Computed values

Task: estimate the rev-vdW-DF2 on r2SCAN+rVV10 geometries result for one N2 molecule in As₂Se₃ glass (at the bottleneck of one simulation cell, centered 2.17 Å from the nearest atom of the unperturbed glass, shortest guest–host contact N···As 2.96 Å) (remark: not checked against measurements; a learned potential made the glass; one of the path's saddles is unconfirmed, so the barrier may be too low; a lower path may be missing; the top is approximate, as no saddle converged).
Answer: Ea for permeation (highest transition state on the easiest route through the glass vs. the free gas) 0.91 eV and diffusion barrier (highest point on the lowest-barrier path through the glass, relative to the lowest-energy site) 0.94 eV

Q: What does PBE0-D3(BJ) on r2SCAN+rVV10 geometries give for one Kr atom in ZrSiO₄ glass (at the bottleneck of one simulation cell, centered 1.65 Å from the nearest atom of the unperturbed glass, shortest guest–host contact Kr···O 2.58 Å) (remark: not checked against measurements; a learned potential made the glass; bonds of the glass change; what the saddle joins is unconfirmed)?
A: The Ea for permeation (highest transition state on the easiest route through the glass vs. the free gas) is 3.62 eV and the diffusion barrier (highest point on the lowest-barrier path through the glass, relative to the lowest-energy site) is 3.64 eV.

Task: estimate the r2SCAN+rVV10 result for one Ar atom in amorphous Na2Si2O5 (at one cell's bottleneck, in a ring of 4 Na, 3 Si and 7 O atoms, centred 0.98 Å from the nearest atom of the undisturbed glass, closest contact Ar to O 2.71 Å) (remark: not checked against measurements; a learned potential made the glass; bonds of the glass change).
Answer: Ea for permeation (highest transition state on the easiest route through the glass vs. the free gas) 1.61 eV, diffusion barrier (highest point on the lowest-barrier path through the glass, relative to the lowest-energy site) 1.58 eV and permeation-barrier zero-point correction ΔE_ZPE 0.02 eV

Q: What does r2SCAN on r2SCAN+rVV10 geometries give for one Kr atom in Ta₂O₅ glass (at one cell's bottleneck, in a ring of 6 Ta and 6 O atoms, centred 1.66 Å from the nearest atom of the undisturbed glass, closest contact Kr to O 2.50 Å) (remark: not checked against measurements; a learned potential made the glass; bonds of the glass change; one of the path's saddles is unconfirmed, so the barrier may be too low)?
A: The Ea for permeation (highest transition state on the easiest route through the glass vs. the free gas) is 5.04 eV and the diffusion barrier (highest point on the lowest-barrier path through the glass, relative to the lowest-energy site) is 3.51 eV.

Task: estimate the r2SCAN+rVV10 result for one N2 molecule in TiSi₂O₆ glass (remark: not checked against measurements; a learned potential made the glass).
Answer: activation energy for permeation, from the gas phase to the top of the easiest path through the glass (median of 5 cells) 1.03 eV, permeation activation energy EP including zero-point energy (highest point of the easiest path across the glass, gas-phase reference, 5-cell median) 1.09 eV, median Ea for diffusion (highest transition state on the easiest route through the glass vs. the most stable site, n = 5 cells) 1.35 eV and ZPVE-corrected diffusion energy barrier (top of the easiest percolation path through the glass, lowest-energy site taken as zero, median over 5 cells) 1.37 eV

Task: estimate the r2SCAN on r2SCAN+rVV10 geometries result for one triplet O2 molecule in amorphous Nb2O5 (remark: not checked against measurements; a learned potential made the glass; the search can miss sites where the gas takes an electron or reacts; in some cells what the saddle joins is unconfirmed, or the top is approximate, as no saddle converged, or a lower path may be missing).
Answer: activation energy for permeation, from the gas phase to the top of the easiest path through the glass (median of 5 cells) 1.74 eV

Q: What does rev-vdW-DF2 on r2SCAN+rVV10 geometries give for one N2 molecule in LaAlO₃ glass (at one cell's bottleneck, in a ring of 5 Al and 5 O atoms, centred 1.68 Å from the nearest atom of the undisturbed glass, closest contact N to O 2.39 Å) (remark: not checked against measurements; a learned potential made the glass; bonds of the glass change)?
A: The Ea for permeation (highest transition state on the easiest route through the glass vs. the free gas) is 2.55 eV and the diffusion barrier (highest point on the lowest-barrier path through the glass, relative to the lowest-energy site) is 1.93 eV.

Q: What does r2SCAN on r2SCAN+rVV10 geometries give for one NH3 molecule in hydrogenated amorphous silicon, with 10% H (modelled as H12Si108) (at one cell's bottleneck, in a ring of 16 Si atoms, centred 0.81 Å from the nearest atom of the undisturbed glass, closest contact H to H 1.64 Å) (remark: not checked against measurements; a learned potential made the glass; for the intact gas, which may also react with the glass)?
A: The Ea for permeation (highest transition state on the easiest route through the glass vs. the free gas) is 1.30 eV and the diffusion barrier (highest point on the lowest-barrier path through the glass, relative to the lowest-energy site) is 2.27 eV.

Q: What does PBE0-D3(BJ) on r2SCAN+rVV10 geometries give for one H2O molecule in amorphous TiO2 (at one cell's bottleneck, in a ring of 7 Ti and 7 O atoms, centred 1.6 Å from the nearest atom of the undisturbed glass, closest contact H to O 1.48 Å) (remark: not checked against measurements; a learned potential made the glass; bonds of the glass change; for the intact gas, which may also react with the glass; a lower path may be missing)?
A: The Ea for permeation (highest transition state on the easiest route through the glass vs. the free gas) is 1.51 eV and the diffusion barrier (highest point on the lowest-barrier path through the glass, relative to the lowest-energy site) is 2.12 eV.

Q: What does PBE0-D3(BJ) on r2SCAN+rVV10 geometries give for one Kr atom in Al₂SiO₅ glass (at one cell's bottleneck, in a ring of 4 Al, 2 Si and 6 O atoms, centred 1.37 Å from the nearest atom of the undisturbed glass, closest contact Kr to Al 2.60 Å) (remark: not checked against measurements; a learned potential made the glass; bonds of the glass change)?
A: The Ea for permeation (highest transition state on the easiest route through the glass vs. the free gas) is 4.61 eV and the diffusion barrier (highest point on the lowest-barrier path through the glass, relative to the lowest-energy site) is 4.24 eV.

Q: What does rev-vdW-DF2 on r2SCAN+rVV10 geometries give for one triplet O2 molecule in Zr₂Al₂O₇ glass (at the bottleneck of one simulation cell, centered 1.18 Å from the nearest atom of the unperturbed glass, shortest guest–host contact O···Al 1.89 Å) (remark: not checked against measurements; a learned potential made the glass; bonds of the glass change; the search can miss sites where the gas takes an electron or reacts; for the intact gas, which may also react with the glass; the gas is partly an ion, which semilocal DFT favours; some of the gas's spin passes to the glass; a lower path may be missing)?
A: The Ea for permeation (highest transition state on the easiest route through the glass vs. the free gas) is 5.03 eV and the diffusion barrier (highest point on the lowest-barrier path through the glass, relative to the lowest-energy site) is 3.31 eV.

Task: estimate the r2SCAN on r2SCAN+rVV10 geometries result for one H2 molecule in CaMgSi₂O₆ glass (at one cell's bottleneck, in a ring of 1 Ca, 2 Mg, 2 Si and 5 O atoms, centred 1.73 Å from the nearest atom of the undisturbed glass, closest contact H to O 1.81 Å) (remark: not checked against measurements; a learned potential made the glass).
Answer: Ea for permeation (highest transition state on the easiest route through the glass vs. the free gas) 1.48 eV and diffusion barrier (highest point on the lowest-barrier path through the glass, relative to the lowest-energy site) 1.35 eV

Q: What does rev-vdW-DF2 on r2SCAN+rVV10 geometries give for one Kr atom in amorphous La2Si2O7 (at one cell's bottleneck, in a ring of 5 La, 1 Si and 6 O atoms, centred 1.79 Å from the nearest atom of the undisturbed glass, closest contact Kr to O 2.61 Å) (remark: not checked against measurements; a learned potential made the glass; bonds of the glass change; the energy may include a settling of the glass; a lower path may be missing)?
A: The Ea for permeation (highest transition state on the easiest route through the glass vs. the free gas) is 3.69 eV and the diffusion barrier (highest point on the lowest-barrier path through the glass, relative to the lowest-energy site) is 3.21 eV.

Task: estimate the PBE0-D3(BJ) on r2SCAN+rVV10 geometries result for one HCl molecule in GeS₂ glass (at the bottleneck of one simulation cell, centered 2.37 Å from the nearest atom of the unperturbed glass, shortest guest–host contact H···S 2.01 Å) (remark: not checked against measurements; a learned potential made the glass; for the intact gas, which may also react with the glass).
Answer: Ea for permeation (highest transition state on the easiest route through the glass vs. the free gas) 0.15 eV and diffusion barrier (highest point on the lowest-barrier path through the glass, relative to the lowest-energy site) 0.55 eV

Q: What does PBE0-D3(BJ) on r2SCAN+rVV10 geometries give for one He atom in GeSe glass (remark: not checked against measurements; a learned potential made the glass)?
A: The activation energy for permeation, from the gas phase to the top of the easiest path through the glass (median of 5 cells) is 0.62 eV and the median Ea for diffusion (highest transition state on the easiest route through the glass vs. the most stable site, n = 5 cells) is 0.57 eV.